Task: estimate the HSE06 ΔSCF on r2SCAN+rVV10 geometries result for an N atom (in C4H13N2Si; bonded to 2 H and Si; accepting an H bond from N) of the adsorbed product of the step N-SiH2(NHtBu)* + NH2 → N-SiH(NH2)(NHtBu)* + H (earlier: SiH2(NHtBu)2 binds at N-H and loses NHtBu as tBuNH2) on β-Si3N4(0001) with 6.0 NH2 and 6.0 NH per nm² (coverage 0.67 per nm²) (remark: its lab check passed, but had no case like this; the product may have lower forms).
Answer: N 1s core ionization energy (relative to the vacuum level of the surface with no adsorbate, calibrated using one experimental peak) 402.78 eV and nitrogen 1s core-electron binding energy shift (ΔCEBE) from the same level in the substrate 2.34 eV

Task: estimate the HSE06 hybrid DFT result for a substitutional Be atom adjacent to a substitutional O atom in cubic diamond (carbon) (net spin 1 μB at charge -1 and 0 μB at charge -2).
Answer: transition level ε(2-/-) measured from the VBM 4.56 eV and transition level ε(2-/-) measured down from the CBM 0.74 eV

Q: What does r2SCAN meta-GGA give for substitutional W on the Al sublattice at the NiAl(110)/N-terminated wurtzite AlN(0001̄) coincidence interface (one solute atom per 0.93 nm², matched at 8:11 surface cells, rotated by 12.4°, AlN strained by 3.7% and -2.7%) (remark: not checked against measurements; an idealized interface, with no sites tried inside the AlN; the conductor would break within itself first)?
A: The E_seg,FS (substitutional site in bulk NiAl, solute on the NiAl fracture surface, negative if favourable) is -0.51 eV.

Task: estimate the r2SCAN+rVV10 result for ZrO₂:Er (Pca2₁, 6.25% cation-site substitution, 1.56% of O sites vacant for charge balance) (clamped to the polar phase's (001) plane at -2% biaxial strain, in its own lowest orientation, one quasi-random Zr30Er2O63 cell).
Answer: average QTAIM atomic charge of Er 2.20 e, average QTAIM atomic charge of Zr 2.68 e and average QTAIM atomic charge of O -1.35 e

Task: estimate the RPBE result for the Au monomer at an A step (square microfacet) on Pt(111).
Answer: E(step foot) − E(terrace) -0.575 eV

Task: estimate the transition-state theory with Eckart tunneling on PBE0-D3(BJ)//ωB97X-D3(BJ) result for the gas-phase formation of RuClF₄ and HF from RuF₅ and HCl by protonolysis (remark: the same calculation in ωB97M-V missed its lab check on rates; in ωB97M-V at 300 °C it's limited by collisions, so only an upper bound; overstated, as the saddle lies below the reactants).
Answer: log₁₀ of the second-order rate constant (cm³ molecule⁻¹ s⁻¹) in the infinite-pressure limit at 100 °C -9.4, log₁₀ of the second-order rate constant (cm³ molecule⁻¹ s⁻¹) in the infinite-pressure limit at 200 °C -9.4, log₁₀ of the second-order rate constant (cm³ molecule⁻¹ s⁻¹) in the infinite-pressure limit at 300 °C -9.4 and log₁₀ of the second-order rate constant (cm³ molecule⁻¹ s⁻¹) in the infinite-pressure limit at 400 °C -9.5

Q: What does r2SCAN meta-GGA give for one impact of a neutral 25 eV Ar atom on (100) surface of silicon, initially bare with p(2×2) buckled dimers, after addition of 16.9 fluorine atoms per square nanometer (incident along the normal, aimed at a point 0.1 Å from the highest Si atom, on a line that passes 1.43 Å from F 0.7 Å above the top and 1.53 Å from F 0.7 Å above the top, slab at 0 K, at the moment of the greatest force on the projectile) (remark: not checked against measurements; one trajectory, not a mean)?
A: The PE vs. resting slab + distant projectile is 14.22 eV.

Task: estimate the rev-vdW-DF2 result for SiH₄ adsorbed on the CH₂CHCH₂-precovered Si-terminated NiSi₂(111) surface (5.2 CH₂CHCH₂/nm²) (1.15 nm² cell) (remark: the surface itself rearranges; the layer has a lower arrangement that the search missed; the search may have missed a lower arrangement of the layer).
Answer: Bader charge on the adsorbate (net) 0.01 e, adsorption-induced work function change -0.01 eV and harmonic ν_max of the adsorbate 2181 cm-1

Q: What does r2SCAN meta-GGA give for an ordered alloy with Mn on 1 of 16 Ru sites in Ru in P63/mmc (neutral Ru15Mn cell of symmetry P-6m2, in tension along [0001], other stresses relaxed)?
A: The lateral strain normal to both the tensile axis and [21̄1̄0] at 11.2% elongation is -1.8 %, the lateral strain normal to both the tensile axis and [21̄1̄0] at 12.5% elongation is -2.1 %, the lateral strain normal to both the tensile axis and [21̄1̄0] at 15% elongation is -2.5 % and the lateral strain normal to both the tensile axis and [21̄1̄0] at 17.5% elongation is -2.8 %.

Task: estimate the r2SCAN+rVV10 result for a substitutional Ge impurity at the S site in stibnite antimony(III) sulfide in Pnma (on the 4c site with 3 Sb neighbours at a mean 2.75 Å).
Answer: QTAIM charge of the Ge atom with the defect in the +4 charge state 0.82 e, QTAIM charge of the Ge atom with the defect in the +2 charge state 0.56 e, QTAIM charge of the Ge atom with the defect in the 0 charge state 0.15 e and QTAIM charge of the Ge atom with the defect in the -2 charge state -0.31 e

Task: estimate the RPBE//rev-vdW-DF2 result for the reaction Al(N(CH3)2)3* → Al(N(CH3)2)2* + N(CH3)2* on Al/Cu-terminated θ-CuAl2(101) (remark: this method puts whole depositions too far uphill).
Answer: ΔE of reaction with adsorbates at infinite separation 0.03 eV

Q: What does r2SCAN meta-GGA give for an In atom (with a share of the trapped electrons; neighbours O at 2.10, 2.16 and 2.22 Å; nearest metal In at 2.90 Å; 1.87 Å from the defect) at an O vacancy (charge 0; the missing O was bonded to 3 In; nearest metals In at 1.9 Å, In at 1.9 Å, In at 2.5 Å, In at 3.0 Å and Ga at 3.4 Å) in amorphous In-Ga-Zn oxide (In:Ga:Zn = 3:2:1) (remark: a learned potential made the glass)?
A: The increase in s-electron count within the atomic sphere relative to the same atom without the defect is 0.13.

Task: estimate the detailed balance with unit sticking on RPBE//rev-vdW-DF2 result for Ni(Me-amd)2 adsorbed on Al-terminated NiAl(100) (Me-amd: N,N'-dimethylacetamidinate) (remark: the same calculation in rev-vdW-DF2 missed its lab check on binding energies; some starts fell apart, so it may be short-lived).
Answer: log₁₀ of the desorption rate coefficient in s⁻¹ at 200 °C -15.0, log₁₀ of the desorption rate coefficient in s⁻¹ at 300 °C -8.3 and log₁₀ of the desorption rate coefficient in s⁻¹ at 400 °C -3.6

Q: What does transition-state theory on HSE06-D3(BJ)//r2SCAN+rVV10 with a CCSD(T) cluster correction give for the etch step (*O)3SiF + COF2(g) → (*O)2SiF2 + *OCOF (COF2 breaking the Si-O back bond) on amorphous SiO2 with 4.1 F per nm² (at the Si that starts bonded to F at 1.56, O at 1.61, O at 1.62 and O at 1.64 Å, whose 1.64 Å bond breaks, 1.45 nm² cell) (remark: r2SCAN+rVV10 missed its lab check on barriers; one patch of a glass that a learned potential made; one site of one small amorphous model; the surface is metastable, as it has a lower form)?
A: The log10 of the reaction rate per free site in s⁻¹ from the gas phase at 1 Torr and 25 °C is -29.5, the log10 of the reaction rate per free site in s⁻¹ from the gas phase at 1 Torr and 250 °C is -16.6, the log10 of the reaction rate per free site in s⁻¹ from the gas phase at 1 Torr and 600 °C is -9.5, the log10 of the elementary-step rate constant in s⁻¹ from the adsorbed state at T = 25 °C is -23.0, the log10 of the elementary-step rate constant in s⁻¹ from the adsorbed state at T = 250 °C is -8.3 and the log10 of the elementary-step rate constant in s⁻¹ from the adsorbed state at T = 600 °C is -0.4.

Q: What does r2SCAN+rVV10 give for a shorted capacitor of polar (Pca21) Hf0.5Zr0.5O2 (111) between Ru(0001) electrodes (6 cation planes thick, ordered alloy, hcp Ru strained to fit the film, abrupt single-domain model, polarization counted from cubic fluorite, with Nb in place of the metal of the electrode's first plane at its top interface, polarized toward the top interface) (remark: not checked against measurements; the film became distorted at an interface)?
A: The n-type barrier-height shift at the top interface compared with the unmodified one is -0.81 eV.

Q: What does r2SCAN+rVV10 give for rock-salt GaN co-doped with 16.7 at.% Be and 16.7 at.% Hf (cation basis) (stress-free, one quasi-random Ga32Be8Hf8N48 cell)?
A: The average QTAIM atomic charge of Ga is 1.72 e, the average QTAIM atomic charge of Hf is 2.44 e, the average QTAIM atomic charge of Be is 1.73 e and the average QTAIM atomic charge of N is -1.84 e.

Task: estimate the HSE06 ΔSCF on r2SCAN+rVV10 geometries result for an F atom (bonded to P of the surface) of reacted ClF3 (split into Cl (on In and P), 2 × F (on In) and F (on P)) on clean InP(110) (coverage 0.68 per nm²) (remark: not checked against measurements; other products may be lower).
Answer: ΔBE F 1s vs. gaseous ClF₃ reference averaged over 3 F atoms bonded to Cl -1.98 eV

Q: What does RPBE ΔSCF on r2SCAN+rVV10 geometries give for a surface Cu atom (bonded to 9 Cu, and to I of the adsorbate; level with the adsorbate-free surface's top heavy atom; one of 8 alike) beside reacted InI3 (split into In (on Cu) and 3 × I (on Cu)) on adsorbate-free Cu(111) (coverage 1.14 per nm²) (remark: its lab check passed, but had no case like this; other products may be lower)?
A: The Cu 2p3/2 core-level binding energy relative to EF (calibrated against one experimental peak) is 932.70 eV and the copper 2p3/2 core-electron binding energy shift (ΔCEBE) from the same level in the substrate is -0.11 eV.

Q: What does RPBE//rev-vdW-DF2 give for Si₂H₆* → SiH₃SiH₂* + H* on tetragonal MoSi₂(112), Si-terminated, 1.8 C₆H₆ nm⁻² precoverage (1.65 nm² cell) (remark: DFT didn't follow the whole path; the reactant is unbound in this method, so this means little)?
A: The transition-state energy relative to the adsorbed reactant is 0.53 eV.

Q: What does HSE06 on r2SCAN geometries give for an O atom (bonded to 2 In and 2 Ga; 3.65 Å from the defect) at an O vacancy with one H 2.8 Å away (charge -1; as H on metal; the missing O was bonded to 2 In and 2 Ga; the metals nearest to the vacant site are In at 1.8 Å, Ga at 1.9 Å, In at 2.2 Å, Ga at 2.5 Å and Ga at 3.6 Å) in non-crystalline In-Ga oxide of metal composition In:Ga = 2:1 (remark: such values missed their lab check; a learned potential made the glass; metals trap two of the electrons, and in HSE06 such forms are almost never as stable as charge +1; includes a lasting rearrangement of the glass)?
A: The NQCC C_Q for ¹⁷O is 3.83 MHz.

Q: What does HSE06 on r2SCAN geometries give for SiGe (space group F-43m) doped with Zn to 1.5×10²¹ cm⁻³ (6.25% substitution of Si) (ordered alloy, periodic array of neutral dopants, at the undoped r2SCAN lattice, no spin-orbit coupling) (remark: this method missed its lab check)?
A: The calculated bandgap shift upon doping, measured between the host-like band edges is -0.298 eV.

Task: estimate the r2SCAN meta-GGA result for a Ga atom (bonded to 4 O; 3.80 Å from the defect) at an O vacancy with one H 3.4 Å away (charge -1; as H on metal; the missing O was bonded to 1 Ga and 3 Zn; the metals nearest to the vacant site are Zn at 1.5 Å, Ga at 1.6 Å, Zn at 2.8 Å, Zn at 3.3 Å and Zn at 3.4 Å) in amorphous In-Ga-Zn oxide (In:Ga:Zn = 1:1:2) (remark: not checked against measurements; a learned potential made the glass; metals trap two of the electrons, and in HSE06 such forms are almost never as stable as charge +1; without the cell's charged background, about 0.2 eV higher per unit of positive charge; with the core hole its sign may differ).
Answer: initial-state Ga 1s core-level binding energy shift relative to the Ga average in the defect-free film 0.09 eV and change in the atom's initial-state Ga 1s binding energy on introducing the defect 0.12 eV

Task: estimate the ωB97M-V//ωB97X-D3(BJ) result for the gas-phase protolysis Rh(hfac)(CO)2 + CH3OH → Rh(CH3O)(CO)2 + Hhfac (Hhfac: hexafluoroacetylacetone (enol), hfac: hexafluoroacetylacetonate) (remark: this method missed its lab check on transition metals' reaction enthalpies).
Answer: enthalpy of reaction at 298 K 167.2 kJ mol⁻¹, ΔrG(100 °C, 1 bar) 150.7 kJ mol⁻¹, ΔrG(200 °C, 1 bar) 146.3 kJ mol⁻¹, ΔrG(300 °C, 1 bar) 141.8 kJ mol⁻¹ and ΔrG(400 °C, 1 bar) 137.5 kJ mol⁻¹

Q: What does B3LYP-D4/C-PCM give for Ge-H bond oxidation by H₂O₂ with HCl in aqueous solution, GeH₂(SiH₃)-H cluster model of SiGe (3 further explicit waters, etchant at 1 mol/L, its parts already together, one-step oxidation) (remark: this method missed its lab check; B3LYP-D4 and ωB97M-V disagree, so the saddle may be misplaced; ωB97M-V's barriers for Ge and SiGe are far above those from measured etch rates)?
A: The Gibbs free energy increase at 25 °C between the two points that define the ωB97M-V barrier is 97.7 kJ mol⁻¹.